Computed values

MoN (molybdenum mononitride) (#62), carbon trapped by the molybdenum vacancy | PBEsol on rescaled r2SCAN geometries (remark: not checked against measurements) | log10 of the vacancies per host atom needed to trap half of the C (100 °C) -11.0 | log10 of the vacancies per host atom needed to trap half of the C (400 °C) -6.0 | log10 of the vacancies per host atom needed to trap half of the C (800 °C) -3.6
NiAl (nickel monoaluminide) (#221), Nb on the Al site | RPBE on r2SCAN geometries (remark: not checked against measurements) | solution energy (against bulk Nb and bulk Al) 1.39 eV
amorphous MgSiO3, reaction Mg-O + NH3 → Mg-NH2 + H-O of one molecule with one Mg-O bond, at one 1.88 Å bond picked for a low product, with the attacked Mg bonded to 4 O, and the leaving O to 1 Si and 2 Mg at angles of 118° and 119° to the bond, in the product | r2SCAN+rVV10 (remark: a learned potential made the glass; other bonds change too; the attacked bond doesn't fully break) | distance from the attacked Mg to the leaving O 2.12 Å | distance from the attacked Mg to the molecule's N 2.06 Å | distance from the molecule's N to the transferred H 4.04 Å | distance from the leaving O to the transferred H 0.98 Å
adsorbed Si2H6 on tetragonal WSi2(112) (Si termination, Si precoverage 9.6 nm⁻²), 1.24 nm² cell | rev-vdW-DF2 (remark: the surface itself rearranges) | net Bader charge on the adsorbate -0.05 e | work function change on adsorption -0.09 eV | highest harmonic wavenumber of the adsorbate 2155 cm-1
two-layer WSSe stack with atomic planes S, W, Se, Se, W, S from bottom to top, under interlayer sliding from AbA BcB into AbA CaC stacking, under a vertical pressure of 2 GPa, sites lettered from the bottom, anions in capitals | rev-vdW-DF2 (remark: not checked against measurements; sensitive to the choice of valence shells) | sliding barrier 26.35 meV per unit cell | sliding barrier per area 2.910 meV/Å² | peak interlayer shear stress 784 MPa
a-HfO2-coated WSe2 monolayer, Hf atom (bonded to 4 O at 1.94 to 2.16 Å, 1 H at 2.17 Å and 1 Se at 3.26 Å; bonded to the added H; 1.5 Å into the amorphous HfO2 from the interface) at an O vacancy with added H (charge +1; 1.9 Å into the amorphous HfO2 from the interface) in a stack | HSE06 on HSE06+D3(BJ) geometries (remark: one small model of the interface) | intrinsic-atomic-orbital (IAO) charge of Hf (ground state) 1.48 e
gaseous B(NMe3), name: (trimethylamine)boron | binary-encounter-Bethe (BEB) theory on G0W0 levels//ωB97X-D3(BJ) (remark: not checked against measurements) | electron-impact ionization rate coefficient (Maxwellian electrons, kT = 2 eV) 2.3e-15 m³/s | electron-impact ionization rate coefficient (Maxwellian electrons, kT = 3 eV) 9e-15 m³/s | electron-impact ionization rate coefficient (Maxwellian electrons, kT = 5 eV) 3.3e-14 m³/s | electron-impact ionization rate coefficient (Maxwellian electrons, kT = 10 eV) 1.2e-13 m³/s
reaction Ni(EtCp)2(g) + SiH4(g) → NiSi(s) + 2 cyclo[C(CHCH3)CHCHCHCH](g) + 3 H2(g) | rev-vdW-DF2 (remark: this method missed its lab check, putting depositions too far uphill) | electronic reaction energy 0.22 eV | reaction free energy with each gas at 1 bar (200 °C) -1.98 eV | reaction free energy with each gas at 1 bar (300 °C) -2.37 eV | reaction free energy with each gas at 1 bar (400 °C) -2.76 eV
the reaction CH2* → CH* + H* on Si-terminated MnP-type RhSi(011) (axes b < a < c) precovered with 12.6 Si per nm², 1.58 nm² cell | r2SCAN+rVV10//rev-vdW-DF2 (remark: not checked against measurements; the search may have missed a lower arrangement of the layer) | reaction energy (each species adsorbed separately) -0.55 eV
MgZn3Se4 (P-43m), interstitial Ru, an ordered alloy | r2SCAN meta-GGA | Bader charge of the Ru atom (defect charge +2) 0.35 e | Bader charge of the Ru atom (defect charge +1) 0.17 e | Bader charge of the Ru atom (defect charge 0) -0.01 e
O_i in a-In-Ga-Zn-O (In:Ga:Zn = 3:1:2), at a site where it rests at charge 0 as a peroxide ion, with O bonded to Zn at 1.93 Å, In at 2.44 Å, and O bonded to In at 2.27 Å, In at 2.31 Å, In at 2.32 Å, Fermi level at the conduction band minimum, against ½O2 | r2SCAN meta-GGA (remark: a learned potential made the glass; not checked against measurements, and a related check on crystals missed; a single hole may be bound too weakly; one site in one model; includes a lasting rearrangement of the glass; a lower form of another sort isn't counted; the holes would rather be in the valence band) | formation energy (charge -1) 0.38 eV
InAl3As4 (P-43m), Ba on In's site, an ordered alloy, in the growth that favours it most, with chemical potentials relative to the elements of -2.64 eV for Ba and -0.63 eV for In | r2SCAN with HSE06 band edges (remark: not checked against measurements) | formation energy with Fermi level at valence band top (charge +2) 3.00 eV | formation energy with Fermi level at valence band top (charge +1) 2.96 eV | formation energy with Fermi level at valence band top (charge -1) 4.37 eV | formation energy with Fermi level in mid gap 3.30 eV